First-principles data

Ti9C6Sb2 (space group P-31m)
functional: r2SCAN
density: 5.32 g/cm³
energy above competing phases: 42 meV/atom
cohesive energy: 6.30 eV/atom
states at Fermi level: 0.42 per eV per atom

Y2BiInO7 (space group P-1)
functional: r2SCAN
density: 6.89 g/cm³
energy above competing phases: 5 meV/atom
cohesive energy: 5.50 eV/atom

Zr4Be2Ge6TeS (space group P4mm)
functional: r2SCAN
density: 6.54 g/cm³
energy above competing phases: 73 meV/atom
cohesive energy: 4.92 eV/atom
states at Fermi level: 0.11 per eV per atom

K2LaSb4O12Cl (space group R-3)
functional: r2SCAN+rVV10
density: 4.61 g/cm³
energy above competing phases: 7 meV/atom
cohesive energy: 4.67 eV/atom

ZnB12C2 (space group Imma)
functional: r2SCAN
density: 3.36 g/cm³
energy above competing phases: 71 meV/atom
cohesive energy: 6.09 eV/atom

ScHfP2 (space group I4_1/amd)
functional: r2SCAN+rVV10
density: 6.56 g/cm³
energy above competing phases: 10 meV/atom
cohesive energy: 6.09 eV/atom
states at Fermi level: 0.34 per eV per atom

PbGeClF3 (space group P2_13)
functional: r2SCAN+rVV10
density: 5.54 g/cm³
energy above competing phases: 43 meV/atom
cohesive energy: 4.00 eV/atom

Mn2GeSi4O12 (space group P1)
functional: r2SCAN+U+rVV10
density: 3.59 g/cm³
energy above competing phases: 65 meV/atom

Cs2Ta3W3Te4S8 (space group Pmm2)
functional: r2SCAN
density: 6.41 g/cm³
energy above competing phases: 17 meV/atom
cohesive energy: 5.06 eV/atom
states at Fermi level: 0.36 per eV per atom

BeGaPTe (space group R3m)
functional: r2SCAN+rVV10
density: 4.65 g/cm³
energy above competing phases: 14 meV/atom
cohesive energy: 3.72 eV/atom

Ba2Sr2Ga2TiTeO12 (space group R-3m)
functional: r2SCAN
density: 6.01 g/cm³
cohesive energy: 5.31 eV/atom

Co2Ni6Be3ZnSi4 (space group F-43m)
functional: r2SCAN
density: 6.94 g/cm³
energy above competing phases: 48 meV/atom
cohesive energy: 4.75 eV/atom
states at Fermi level: 0.37 per eV per atom

orthorhombic strontium hafnate (space group Pnma)
functional: r2SCAN+rVV10
density: 7.71 g/cm³
energy above competing phases: -51 meV/atom
cohesive energy: 7.15 eV/atom
measured: density = 7.6 g/cm³ (orthorhombic perovskite)

LiSrAs (space group Pnma)
functional: r2SCAN+rVV10
density: 4.10 g/cm³
energy above competing phases: -68 meV/atom
cohesive energy: 3.43 eV/atom

Nb3V7O20 (space group P1)
functional: r2SCAN
density: 5.03 g/cm³
energy above competing phases: 13 meV/atom
cohesive energy: 6.37 eV/atom
states at Fermi level: 0.11 per eV per atom

RbCuZrS3 (space group Cmcm)
functional: r2SCAN
density: 4.09 g/cm³
energy above competing phases: -109 meV/atom
cohesive energy: 4.69 eV/atom

AgSc3S4Cl2 (space group C2/m)
functional: r2SCAN
density: 3.30 g/cm³
cohesive energy: 4.87 eV/atom

Mg (magnesium) (space group Fd-3m)
functional: r2SCAN+rVV10
density: 1.74 g/cm³
energy above competing phases: 80 meV/atom
cohesive energy: 1.74 eV/atom
states at Fermi level: 0.32 per eV per atom
measured: Mg (P63/mmc): cohesive energy = 1.53 eV per atom; Mg (hcp, P63/mmc): density = 1.738 g/cm³ (293 K)

VSb2 (vanadium diantimonide) (space group I4/mcm)
functional: r2SCAN
density: 7.60 g/cm³
energy above competing phases: 98 meV/atom
cohesive energy: 3.32 eV/atom
states at Fermi level: 0.46 per eV per atom

MgZnAl4O8 (space group R-3m)
functional: r2SCAN
density: 4.10 g/cm³
energy above competing phases: 0 meV/atom
cohesive energy: 5.95 eV/atom

LaY3O6 (space group R3)
functional: r2SCAN
density: 5.48 g/cm³
energy above competing phases: 50 meV/atom
cohesive energy: 7.11 eV/atom

SrIn2S4 (strontium indium sulfide) (space group Cccm)
functional: r2SCAN
density: 4.02 g/cm³
energy above competing phases: 16 meV/atom
cohesive energy: 3.91 eV/atom

BAs (space group P42/mnm)
functional: r2SCAN
density: 4.92 g/cm³
energy above competing phases: 154 meV/atom
cohesive energy: 4.50 eV/atom
measured: BAs (zincblende, F-43m): density = 5.22 g/cm³ (300 K)

Ba4Ta2O9 (space group P321)
functional: r2SCAN
density: 6.75 g/cm³
energy above competing phases: -37 meV/atom
cohesive energy: 6.56 eV/atom

Al2S3 (space group I41/amd)
functional: HSE06+D3
density: 2.80 g/cm³
energy above competing phases: -67 meV/atom
measured: Al2S3 (wurtzite, P63mc): density = 2.55 g/cm³

CsCuSnSe3 (space group Cmcm)
functional: r2SCAN+rVV10
density: 5.56 g/cm³
energy above competing phases: 62 meV/atom
cohesive energy: 3.42 eV/atom
states at Fermi level: 0.36 per eV per atom

TlY16Ni14PaO56 (space group C2/m)
functional: r2SCAN+U
density: 6.04 g/cm³
energy above competing phases: 92 meV/atom

LaGaF (space group R-3m)
functional: r2SCAN+rVV10
density: 6.21 g/cm³
energy above competing phases: 46 meV/atom
cohesive energy: 5.12 eV/atom

Hg4Ti8N7 (space group P-3m1)
functional: r2SCAN
density: 8.91 g/cm³
energy above competing phases: 51 meV/atom
cohesive energy: 5.27 eV/atom
states at Fermi level: 0.46 per eV per atom

AlGeTe (space group P-3m1)
functional: vdW-DF3-opt2
density: 4.46 g/cm³
energy above competing phases: -28 meV/atom

Re8B8H (space group P-6m2), no spin
functional: r2SCAN
density: 15.25 g/cm³
cohesive energy: 6.87 eV/atom
states at Fermi level: 0.229 per eV per atom

SrCrN2 (space group P2_1/c)
functional: r2SCAN
density: 4.69 g/cm³
energy above competing phases: 82 meV/atom
cohesive energy: 4.67 eV/atom